Within PW91, SnPbSi6C4Ge4 (space group Pm) (remark: doubtful: it includes the strain energy of another functional's geometry) is found to have a formation energy from the elements of 0.4 eV per atom.

Within r2SCAN+rVV10, the (100) surface plane of cobalt nickel silicide (CoNi2Si6) (space group Immm) (5.7 Å film) is found to have a surface energy per unit area of 1.9 J m⁻².

Within LDA, the neutral Al vacancy (site 1 of 2) in defect chalcopyrite cadmium thioaluminate (35-atom cell, from the pure elements) (remark: doubtful: it includes the strain energy of another functional's geometry) is found to have an E_form of 5.8 eV.

NbW2CN2 (space group P-6m2) was studied in GGA-PBE, where its calculated band gap Eg equals 0.0 eV.

Within GGA-PBE, the (010) surface plane of Li2Au3Sn intermetallic (space group C2/m) (8.4 Å film) is found to have an E_vac − EF of 4.0 eV.

Within GGA-PBEsol, a (010)-oriented ferroelectric orthorhombic zirconium dioxide surface (15.2 Å film) is found to have a valence band maximum below the vacuum level of 7.1 eV.

Within r2SCAN+rVV10, a Mn dopant on a Mo site in niobium molybdenum nitride (NbMoN2) (space group P-6m2) (1 in 9) is found to have a density of states within about 0.4 eV of the Fermi energy of 0.361 states/eV per atom, a spin polarisation in the vicinity of the Fermi level of -1.02 %, a total spin magnetic moment of the cell of 4.155 Bohr magnetons and a max. atomic spin moment ms of 3.879 Bohr magnetons.

Neutral antisite S on the Se sublattice (site 4 of 4) in WMoS2Se2 (space group P1) (24-atom cell, from the pure elements) was studied in rev-vdW-DF2 (remark: doubtful: it includes the strain energy of another functional's geometry), where its E_form equals -0.6 eV.